Calculated properties

With DFT-HSE06, we obtain for a (010)-oriented surface of calcium dioxide (C2/c) (film thickness 7.1 Å) an ionization potential of 5.09 eV. Calculations on a (100) thin film of KNa2VO4 (film thickness ~14 Å, plane indexed on the ordered lattice) with vdW-DF3-opt2 yield an ionization potential of 6.34 eV. Calculations on substitutional Te on the Bi site in Ca4NBiSe (Cmcm) (1 in every 4 substituted) with DFT-HSE06 yield a calculated widest gap near the Fermi level of 1.617 eV and a calculated gap between filled and empty levels of 0.000 eV. Calculations on the (100) surface of Sc2Pd2Ge (C2/c) (8.5 Å film) with r2SCAN+D3(BJ)+SOC (remark: doubtful: it includes the strain energy of another functional's geometry) yield a surface energy of 1.87 J/m². Calculations on the neutral Ba vacancy (site 1 of 2) in Ba3NiSb2O9 (P-3m1) (30-atom supercell) with DFT-r2SCAN yield a net spin moment of the cell of 5.988 μB and a largest spin moment on one atom of 1.887 μB. With r2SCAN+rVV10, we obtain for a (10-11)-oriented surface of Mn3Ga4 (R-3m) (film thickness 3.5 Å) a work function of 4.15 eV. With DFT-r2SCAN, we obtain for substitutional Si on the Ga site (site 3 of 5) in InGa5As4Sb2 (Pmm2) (1 in every 10 substituted) a substitution energy of 1.51 eV. Calculations on Lu2VBiO8 (I-4) with DFT-HSE06 yield a calculated band gap of 3.51 eV. Calculations on a (010)-oriented surface of CuSbS (Pnma) (film thickness 7.9 Å) with HISS yield a calculated band gap of 0.00 eV. With PET-MAD-S 1.6 (machine-learned potential), we obtain for Au3In3BiSb2 (P3m1) an elastic constant C11 of 80.00 GPa, an elastic constant C12 of 59.68 GPa, an elastic constant C13 of 63.38 GPa, an elastic constant C33 of 81.96 GPa and an elastic constant C44 of 6.11 GPa. With DFT-r2SCAN, we obtain for substitutional Mo on the Hf site in HfTiGe (P31m) (1 in every 9 substituted) a density of states within about 0.4 eV of the Fermi level of 0.478 states/eV per atom. With mBEEF, we obtain for substitutional Sn on the Ge site in Ni5GeSi (P4/mmm) (1 in every 4 substituted) a density of states within about 0.4 eV of the Fermi level of 0.443 states/eV per atom. Calculations on a (001) film of PtCu2 (about 11 Å thick, with Fe for the outermost Cu) with DFT-PBEsol yield a work function of 5.04 eV. With DFT-HSE06, we obtain for K substituting for Ba in BaI2O6 (C2/c) (1 in 4) a calculated widest gap near the Fermi level of 4.735 eV and a calculated gap between filled and empty levels of 0.000 eV. With DFT-r2SCAN, we obtain for a (101)-oriented surface of Ta3IrRh2 (P4/mmm) (film thickness 11.0 Å) a mean distance to the nearest neighbour of 2.680 Å, a distance between the film's outermost nuclei of 10.00 Å and a shortest distance between two atoms of 2.602 Å. With BEEF-vdW, we obtain for TiNb5Ge2 (Amm2) (remark: doubtful: it includes the strain energy of another functional's geometry) a formation energy of -0.24 eV per atom. Calculations on a free-standing 2D crystal of Mn2NiO8 (P-3) (1-layer slab) with rVV10 yield an electron affinity of 7.35 eV. Calculations on substitutional Ta on the Sc site in ScCo3B2 (P6/mmm) (1 in every 6 substituted) with DFT-PBEsol yield a density of states within about 0.4 eV of the Fermi level of 0.570 states/eV per atom. With DFT-PBEsol, we obtain for Sc3Pt2Al (Immm) an elastic Debye temperature of 270.7 K. Calculations on substitutional Rb on the K site in K2Ag2GeSe4 (Fddd) (1 in every 8 substituted) with DFT-HSE06 yield a calculated widest gap near the Fermi level of 2.121 eV and a calculated gap between filled and empty levels of 2.121 eV. In experiments on undoped K2Ag2GeSe4 (orthorhombic), the band gap is 2.0 eV. With DFT-r2SCAN, we obtain for the neutral O vacancy (next to 3 Mg and 1 Sn) in Mg4HfSnO8 (F-43m) (28-atom supercell) a mean outward shift of the defect site's first shell of neighbours of 0.054 Å and a largest shift of a host atom of 0.200 Å. With BEEF-vdW, we obtain for a neutral K self-interstitial in K2CdSnS4 (C2) (32-atom supercell) (remark: doubtful: the moment doesn't fit the electron count, so bands are partly filled on this k-mesh) a net spin moment of the cell of 0.749 μB and a largest spin moment on one atom of 0.161 μB. With SevenNet-0 (machine-learned potential), we obtain for the (100) surface of ScPt2Zn (I-4m2) (3.8 Å film) a surface energy of 1.31 J/m². With DFT-HSE06, we obtain for Ga4SeS3Te2 (Cm) (remark: doubtful) a hole mass (harmonic mean over directions) of 0.644 m_e.